Simulation summary

r2SCAN meta-GGA predicts that GeSi3O8 (space group C2) has a unit-cell edge length a of 7.066 Å, a lattice parameter b of 7.061 Å and a unit cell dimension c of 6.937 Å.

r2SCAN meta-GGA gives Ta on the Mo site (TaMo) in orthorhombic titanium molybdenum silicide TiMoSi (space group Ima2) (doped with 25% tantalum) a unit-cell edge length a of 4.957 Å, a lattice parameter b of 6.056 Å, a unit cell dimension c of 5.996 Å, an average distance from the impurity site to the 15 nearest atoms of 2.958 Å and a relative change in mean atomic volume of 1.445 %.

DFT (PBE) predicts that Ta on the Ti site (TaTi) (site 3 of 3) in monoclinic ordered Hf$_{0.25}$Ti$_{0.75}$Si$_{0.5}$Ge$_{0.5}$ (space group Pm) (doped with 16.7% tantalum) has a unit-cell edge length a of 5.168 Å, a lattice parameter b of 3.700 Å, a unit cell dimension c of 7.270 Å, an average distance from the impurity site to the 7 nearest atoms of 2.739 Å and a relative change in mean atomic volume of 0.104 %.

DFT (PBEsol) gives PbSn3O8 (space group Cmmm) a unit-cell edge length a of 6.810 Å, a lattice parameter b of 6.830 Å, a unit cell dimension c of 6.521 Å, a D$_{calc}$ of 7.570 g/cm3, a mean NN distance of 2.077 Å and a shortest interatomic distance d$_{min}$ of 2.063 Å.

DFT (PBEsol) gives Zn on the Pd site (ZnPd) in NiAs-type PdSb (1 out of 16) a unit-cell edge length a of 4.116 Å, a unit cell dimension c of 5.522 Å, an average distance from the impurity site to the 8 nearest atoms of 2.765 Å and a relative change in mean atomic volume of 0.412 %.

DFT (PBEsol) predicts that a (110) film of PtNiSi2 (about 9 Å thick) has a unit-cell edge length a of 4.619 Å, a lattice parameter b of 4.848 Å, a mean NN distance of 2.343 Å and a thickness d from the bottommost to the topmost atom of 7.106 Å.

PBE+D3(BJ) gives trigonal ordered In$_{0.375}$Ga$_{0.625}$Te$_{0.375}$Se$_{0.625}$ (space group P3m1) a unit-cell edge length a of 3.977 Å and a unit cell dimension c of 32.90 Å.

DFT (PBEsol) gives B on the N site (BN) (next to 4 Nb and 2 Ta) in orthorhombic ordered Ta$_{0.25}$Nb$_{0.75}$N (space group Fmm2) (doped with 8.33% boron) a unit-cell edge length a of 5.715 Å, a lattice parameter b of 5.898 Å, a unit cell dimension c of 10.21 Å, an average distance from the impurity site to the 6 nearest atoms of 2.232 Å and a relative change in mean atomic volume of 1.135 %.

DFT (PBE) gives rocksalt NaF (space group Fm$\bar{3}$m) a unit-cell edge length a of 4.694 Å. As measured, it has a = 4.615 Å (rock salt, X-ray diffraction).

DFT (PBEsol) gives monoclinic ordered Ge$_{0.5}$Si$_{0.5}$O$_{2}$ (space group P2$_{1}$/c) a unit-cell edge length a of 5.133 Å, a lattice parameter b of 4.333 Å, a unit cell dimension c of 5.135 Å, a D$_{calc}$ of 5.242 g/cm3, a mean NN distance of 1.794 Å and an angle β between the conventional lattice vectors a and c of 114.0 °.

r2SCAN meta-GGA gives B on the C site (BC) (next to 3 Nb and 3 Ta) in rhombohedral hafnium tantalum niobium carbide Hf$_{2}$Ta$_{2}$NbC$_{5}$ (space group R$\bar{3}$m) (doped with 20% boron) a unit-cell edge length a of 3.223 Å, a unit cell dimension c of 39.48 Å, an average distance from the impurity site to the 6 nearest atoms of 2.282 Å and a relative change in mean atomic volume of 1.675 %.

r2SCAN meta-GGA gives Cl on the O site (ClO) (site 4 of 4) in monoclinic LuScSi$_{2}$O$_{7}$ (space group C2) (1 out of 21) a unit-cell edge length a of 6.777 Å, a lattice parameter b of 8.814 Å, a unit cell dimension c of 4.748 Å, an average nearest-neighbor distance at the doped site of 2.091 Å and a relative change in mean atomic volume of 5.244 %.

DFT (PBE) gives Br on the S site (BrS) in wurtzite CdS (doped with 25% bromine) a unit-cell edge length a of 4.229 Å, a unit cell dimension c of 7.389 Å, an average distance from the impurity site to the 4 nearest atoms of 2.955 Å and a relative change in mean atomic volume of 9.606 %.

DFT (PBEsol) predicts that monoclinic ordered Zr$_{0.5}$Ti$_{0.5}$O$_{2}$ (space group C2/m) has a unit-cell edge length a of 10.86 Å, a lattice parameter b of 3.885 Å and a unit cell dimension c of 7.769 Å.

DFT (PBEsol) predicts that Co on the Ru site (CoRu) in löllingite-type RuAs$_{2}$ (1 out of 8) has a unit-cell edge length a of 5.406 Å, a lattice parameter b of 6.139 Å, a unit cell dimension c of 2.967 Å, an average distance from the impurity site to the 6 nearest atoms of 2.395 Å and a relative change in mean atomic volume of -1.002 %.

DFT (PBE) gives Cl on the O site (ClO) (2-fold site) in orthorhombic titanium oxide TiO$_{2}$ (space group Pnma) (1 out of 16) a unit-cell edge length a of 6.071 Å, a lattice parameter b of 3.823 Å, a unit cell dimension c of 8.815 Å, an average distance from the impurity site to the 2 nearest atoms of 2.421 Å and a relative change in mean atomic volume of 0.136 %.

DFT (PBEsol) gives D022 TiAl$_{3}$ a unit-cell edge length a of 3.812 Å, a unit cell dimension c of 8.552 Å, a D$_{calc}$ of 3.442 g/cm3, a mean NN distance of 2.696 Å and a shortest interatomic distance d$_{min}$ of 2.696 Å. Experiment gives it a = 3.83, c = 8.57 Å (D022) and a density of 3.369 g/cm³ (D0_22).

DFT (PBEsol) predicts that orthorhombic tantalum oxide Ta$_{2}$O$_{5}$ (space group Pmmn) has a unit-cell edge length a of 3.829 Å, a lattice parameter b of 12.97 Å, a unit cell dimension c of 3.853 Å, a D$_{calc}$ of 7.667 g/cm3, a mean NN distance of 1.918 Å and a shortest interatomic distance d$_{min}$ of 1.892 Å. Experimentally, Ta2O5 (phase not stated) has a density of 8.2 g/cm³ (given as specific gravity).

DFT (PBEsol) gives Li on the Zn site (LiZn) in rhombohedral ordered ZnGa$_{0.5}$Al$_{1.5}$O$_{4}$ (space group R$\bar{3}$m) (1 out of 4) a unit-cell edge length a of 5.727 Å, a unit cell dimension c of 14.28 Å, an average distance from the impurity site to the 4 nearest atoms of 1.965 Å and a relative change in mean atomic volume of -0.526 %.

DFT (PBEsol) gives B on the C site (BC) in trigonal sodium palladium carbide Na$_{2}$PdC$_{2}$ (space group P$\bar{3}$m1) (-1.2% biaxial strain in the (0001) plane (indexed on the ordered cell), 25% B doping) a unit-cell edge length a of 4.405 Å, a unit cell dimension c of 5.309 Å, an average nearest-neighbor distance at the doped site of 1.411 Å and a relative change in mean atomic volume of 1.589 %.

PBE+D3(BJ) gives trigonal ordered InTe$_{0.25}$Se$_{0.25}$S$_{0.5}$ (space group P3m1) a unit-cell edge length a of 4.031 Å and a unit cell dimension c of 16.66 Å.

DFT (PBEsol) predicts that orthorhombic lithium strontium germanide LiSr$_{2}$Ge$_{3}$ (space group Pnnm) has a unit-cell edge length a of 11.01 Å, a lattice parameter b of 11.73 Å and a unit cell dimension c of 4.562 Å.

r2SCAN meta-GGA gives monoclinic lanthanum aluminum niobium oxide LaAlNb$_{2}$O$_{8}$ (space group Cm) a unit-cell edge length a of 12.75 Å, a lattice parameter b of 3.863 Å, a unit cell dimension c of 7.557 Å, a D$_{calc}$ of 4.587 g/cm3, a mean NN distance of 1.910 Å and an angle β between the conventional lattice vectors a and c of 111.0 °.

DFT (PBE) predicts that Ge on the Al site (GeAl) in layered hexagonal AlN (1 out of 16) has a unit-cell edge length a of 3.330 Å, a unit cell dimension c of 4.229 Å, an average distance from the impurity site to the 5 nearest atoms of 2.071 Å and a relative change in mean atomic volume of 2.107 %.